When the reaction Mo(cht)(CO)3 → C10H7MoO3* + H* (by C-H scission; Mo(cht)(CO)3 = tricarbonyl(cycloheptatriene)molybdenum) at a full inhibitor layer of butylphosphonic acid (bound by BuPO3H2 → PC4H10O3* + ½ H2; 5.4 per nm²) on clean W(110) surface (1.48 nm² supercell) is calculated with optB88-vdW//r2SCAN+rVV10 (remark: not checked against measurements; a surface atom is drawn up, over an unknown barrier; from a constrained structure, not a true saddle; the inhibitors move aside, over an unknown barrier), the transition-state energy referenced to the reactants at infinite separation is 8.87 eV, the surface reaction barrier starting from the adsorbed state is 9.68 eV and the change in transition-state energy on inhibition, inhibited minus uninhibited, most favourable site on each surface is 13.58 eV.
When the reaction N-H* + Ru(EtCp)2 → N-Ru(EtCp)* + EtCpH (Ru(EtCp)2 = bis(ethylcyclopentadienyl)ruthenium) at a full inhibitor layer of (3-aminopropyl)triethoxysilane (bound by APTES → SiC9H22NO3* + H*; 1.7 per nm²), less one molecule per cell, on a-Si3N4 with 4.3 NH2/nm² and 4.3 NH/nm² (1.16 nm² supercell) is calculated with rev-vdW-DF2//r2SCAN+rVV10 (remark: not checked against measurements; an unconfirmed saddle; its edge-sharing tetrahedra may be unusually reactive; one patch of a glass that a learned potential made; the slab has a lower form), the transition-state energy referenced to the reactants at infinite separation is 1.40 eV, the surface reaction barrier starting from the adsorbed state is 2.47 eV and the change in transition-state energy on inhibition, inhibited minus uninhibited, most favourable site on each surface is -0.22 eV.
When the reaction O-H* + Hf(NMe2)4 → O-Hf(NMe2)3* + HNMe2 (Hf(NMe2)4 = tetrakis(dimethylamido)hafnium) at a full inhibitor layer of pyrrole (bound by pyrrole + OH* → C4H4N* + H2O; 3.3 per nm²), less one molecule per cell, on OH-terminated amorphous HfO2 (6.7 OH nm⁻²) (1.19 nm² supercell) is calculated with r2SCAN+rVV10 (remark: not checked against measurements; one patch of a glass that a learned potential made; the top may be a constrained point on the way into the layer), the transition-state energy referenced to the reactants at infinite separation is -0.99 eV, the surface reaction barrier starting from the adsorbed state is 0.21 eV and the change in transition-state energy on inhibition, inhibited minus uninhibited, most favourable site on each surface is 1.07 eV.
We ran rev-vdW-DF2//r2SCAN+rVV10 on the reaction Ru(cymene)(chd) → Ru(cymene)* + chd* (Ru(cymene)(chd) = (1,3-cyclohexadiene)(p-cymene)ruthenium) on clean Co(0001) surface (1.47 nm² supercell) (remark: r2SCAN+rVV10 missed its lab check on barriers) and found that its transition-state energy referenced to the reactants at infinite separation is -0.16 eV.
When the reaction O-H* + Ru(tmm)(CO)3 → O-Ru(CO)3(tmm·H)* (Ru(tmm)(CO)3 = tricarbonyl(trimethylenemethane)ruthenium) at a full inhibitor layer of (dimethylamino)dimethyl(3,3,3-trifluoropropyl)silane (bound by SiMe2(C2H4CF3)(NMe2) + H* → SiC5H10F3* + C2H7N; 2.1 per nm²), less one molecule per cell, on OH-terminated amorphous SiO2 (4.1 OH nm⁻²) (1.45 nm² supercell) is calculated with r2SCAN+rVV10 (remark: not checked against measurements; one patch of a glass that a learned potential made; the slab has a lower form), the transition-state energy referenced to the reactants at infinite separation is 0.67 eV, the surface reaction barrier starting from the adsorbed state is 1.33 eV, the change in transition-state energy on inhibition, inhibited minus uninhibited, most favourable site on each surface is 0.50 eV and the ΔE_rxn (separated reactants → adsorbed products) is -0.67 eV.
We ran HSE06-D3(BJ)//r2SCAN+rVV10 on the reaction MoCl5 → MoCl4* + Cl* at a full inhibitor layer of aniline (bound by aniline + OH* → C6H6N* + H2O; 3.3 per nm²) on hexagonal-phase La2O3(0001) hydroxylated to 10.0 OH groups/nm² (1.20 nm² supercell) (remark: not checked against measurements; a higher saddle may lie on the way; an unconfirmed saddle; other bonds change too; the inhibitors move aside, over an unknown barrier; the slab has a lower form; the surface has many forms, and lower ones may exist) and found that its transition-state energy referenced to the reactants at infinite separation is -0.68 eV and its change in transition-state energy on inhibition, inhibited minus uninhibited, most favourable site on each surface is 3.94 eV.
When the reaction HfCl4 → HfCl3* + Cl* at a full inhibitor layer of (dimethylamino)trimethylsilane (bound by SiMe3(NMe2) → SiC5H14N* + H*; 2.7 per nm²), less one molecule per cell, on CoSi2(111) (bare, Si-Co-Si termination) (1.10 nm² supercell) is calculated with r2SCAN+rVV10 (remark: not checked against measurements; the top may be a constrained point on the way into the layer), the transition-state energy referenced to the reactants at infinite separation is -0.47 eV and the change in transition-state energy on inhibition, inhibited minus uninhibited, most favourable site on each surface is 0.62 eV.
We ran optB88-vdW//r2SCAN+rVV10 on the reaction SiMe2(nOct)(NMe2) → SiMe2(nOct)* + NMe2* (SiMe2(nOct)(NMe2) = (dimethylamino)dimethyl(octyl)silane) on bare TiN(100) slab (1.78 nm² supercell) (remark: r2SCAN+rVV10 missed its lab check on barriers) and found that its transition-state energy referenced to the reactants at infinite separation is -0.34 eV.
We ran r2SCAN+rVV10 on the reaction Ru(EtCp)2 → C14H17Ru* + H* (by C-H scission; Ru(EtCp)2 = bis(ethylcyclopentadienyl)ruthenium) at a full inhibitor layer of p-toluidine (bound by toluidine → C7H8N* + ½ H2; 1.9 per nm²) on clean Ru(0001) surface (1.57 nm² supercell) (remark: not checked against measurements) and found that its transition-state energy referenced to the reactants at infinite separation is 0.80 eV, its surface reaction barrier starting from the adsorbed state is 1.68 eV, its change in transition-state energy on inhibition, inhibited minus uninhibited, most favourable site on each surface is 3.09 eV and its ΔE_rxn (separated reactants → adsorbed products) is 0.22 eV.
We ran rev-vdW-DF2//r2SCAN+rVV10 on the reaction HfCp2Me2 → HfC11H13* + CH3* (HfCp2Me2 = bis(cyclopentadienyl)dimethylhafnium) at a full inhibitor layer of acetylacetone (enol) (bound by Hacac → C5H7O2* + ½ H2; 2.7 per nm²), less one molecule per cell, on clean Cu(111) surface (1.48 nm² supercell) (remark: not checked against measurements; a lower path may exist; from a constrained structure, not a true saddle; the inhibitors move aside, over an unknown barrier) and found that its transition-state energy referenced to the reactants at infinite separation is 0.26 eV, its surface reaction barrier starting from the adsorbed state is 1.08 eV and its change in transition-state energy on inhibition, inhibited minus uninhibited, most favourable site on each surface is 0.20 eV.
We ran optB88-vdW//r2SCAN+rVV10 on the reaction [C6H6N]* + Ru(tmm)(CO)3 → [C6H6N]Ru(tmm)(CO)2* + CO (Ru(tmm)(CO)3 = tricarbonyl(trimethylenemethane)ruthenium) at a full inhibitor layer of aniline (bound by aniline → C6H6N* + ½ H2; 3.4 per nm²), less one molecule per cell, on bare WC(0001) with an outermost W layer (0.88 nm² supercell) (remark: not checked against measurements; from a constrained structure, not a true saddle; the layer has a lower form) and found that its transition-state energy referenced to the reactants at infinite separation is 0.71 eV and its surface reaction barrier starting from the adsorbed state is 2.42 eV.
We ran optB88-vdW//r2SCAN+rVV10 on the reaction O-H* + Ru(EtCp)2 → O-Ru(EtCp)* + EtCpH (Ru(EtCp)2 = bis(ethylcyclopentadienyl)ruthenium) at a full inhibitor layer of acetylacetone (enol) (bound by Hacac + OH* → C5H7O2* + H2O; 2.5 per nm²), less one molecule per cell, on amorphous RuO2 film on Ru(0001) bearing 3.8 OH/nm² (model of the native oxide on Ru) (1.57 nm² supercell) (remark: not checked against measurements; from a constrained structure, not a true saddle; its electronic state is in doubt; one patch of a glass that a learned potential made) and found that its transition-state energy referenced to the reactants at infinite separation is 0.75 eV, its surface reaction barrier starting from the adsorbed state is 2.29 eV and its change in transition-state energy on inhibition, inhibited minus uninhibited, most favourable site on each surface is 0.66 eV.
We ran rev-vdW-DF2//r2SCAN+rVV10 on the reaction Ru(acac)2(CO)2 → Ru(acac)2(CO)* + CO (Ru(acac)2(CO)2 = bis(acetylacetonato)dicarbonylruthenium) on OH-terminated amorphous TiO2 (4.1 OH nm⁻²) (1.46 nm² supercell) (remark: r2SCAN+rVV10 missed its lab check on barriers; one patch of a glass that a learned potential made) and found that its transition-state energy referenced to the reactants at infinite separation is 0.66 eV and its largest step barrier relative to a minimum on the path is 1.84 eV.
When the reaction [C5H4N]* + MoO2Cl2 → Cl* + [C5H4N]MoO2Cl* at a full inhibitor layer of pyridine (bound by pyridine → C5H4N* + ½ H2; 5.2 per nm²) on bare c-TaN(100) (distorted) (1.54 nm² supercell) is calculated with r2SCAN+rVV10 (remark: not checked against measurements; a higher saddle may lie on the way; from a constrained structure, not a true saddle; the ideal slab's distortion is peculiar to this cell; the reference layer relaxed to a lower form; the top is only an upper limit; the top may be a constrained point on the way into the layer), the transition-state energy referenced to the reactants at infinite separation is 2.05 eV.
When the reaction [C2H5O]* + HfCl4 → Cl* + [C2H5O]HfCl3 at a full inhibitor layer of ethanol (bound by EtOH + OH* → C2H5O* + H2O; 5.6 per nm²), less one molecule per cell, on Cu2O(100) with 5.6 bridging OH per nm² (a model of copper's native oxide) (1.43 nm² cell) is calculated with rev-vdW-DF2//r2SCAN+rVV10 (remark: not checked against measurements; from a constrained structure, not a true saddle; the top may be a constrained point on the way into the layer), the transition-state energy referenced to the reactants at infinite separation is 0.18 eV.
When the reaction MoO2Cl2 → MoO2Cl* + Cl* at a full inhibitor layer of acetylacetone (enol) (bound by Hacac + OH* → C5H7O2* + H2O; 2.8 per nm²), less one molecule per cell, on wurtzite CoO(0001) with 5.7 bridging OH per nm² (a model of cobalt's native oxide) (1.40 nm² cell) is calculated with HSE06-D3(BJ)//r2SCAN+rVV10 (remark: not checked against measurements; from a constrained structure, not a true saddle), the transition-state energy referenced to the reactants at infinite separation is -2.85 eV and the change in transition-state energy on inhibition, inhibited minus uninhibited, most favourable site on each surface is -0.28 eV.
We ran r2SCAN+rVV10 on the reaction Mo(PhEt)2 → C16H19Mo* + H* (by C-H scission; Mo(PhEt)2 = bis(ethylbenzene)molybdenum) on amorphous WO3 surface bearing 4.1 OH groups per square nanometer, a model of the native oxide on W metal (1.46 nm² supercell) (remark: this method missed its lab check on barriers; a lower path may exist; one patch of a glass that a learned potential made) and found that its transition-state energy referenced to the reactants at infinite separation is 1.91 eV.
When the reaction Si-H* + RuO4 → Si-(RuO4·H)* on Si0.5Ge0.5(100)-(2×1), with one H on each dimer atom (1.22 nm² cell) is calculated with rev-vdW-DF2//r2SCAN+rVV10 (remark: r2SCAN+rVV10 missed its lab check on barriers; one random arrangement of the alloy), the transition-state energy referenced to the reactants at infinite separation is -0.37 eV.
We ran r2SCAN+rVV10 on the reaction Zr(NMe2)4 → Zr(NMe2)3* + NMe2* (Zr(NMe2)4 = tetrakis(dimethylamido)zirconium) at a full inhibitor layer of aniline (bound by aniline + OH* → C6H6N* + H2O; 2.3 per nm²), less one molecule per cell, on hydroxylated monoclinic ZrO2(-111), with 4.5 bridging OH per nm² (1.33 nm² cell) (remark: not checked against measurements) and found that its transition-state energy referenced to the reactants at infinite separation is -1.60 eV, its surface reaction barrier starting from the adsorbed state is 0.55 eV and its change in transition-state energy on inhibition, inhibited minus uninhibited, most favourable site on each surface is 0.04 eV.
We ran optB88-vdW//r2SCAN+rVV10 on the reaction O-H* + MoO2Cl2 → O-MoO2Cl* + HCl at a full inhibitor layer of butylsilane (bound by SiH3(nBu) + H* → SiC4H11* + H2; 2.7 per nm²) on OH-terminated amorphous Al2O3 (7.2 OH nm⁻²) (1.11 nm² supercell) (remark: not checked against measurements; one patch of a glass that a learned potential made; the slab has a lower form) and found that its transition-state energy referenced to the reactants at infinite separation is -0.44 eV, its surface reaction barrier starting from the adsorbed state is 0.39 eV, its ΔE_rxn (separated reactants → adsorbed products) is -0.78 eV and its reaction energy from the separated reactants to the separated products is -0.34 eV.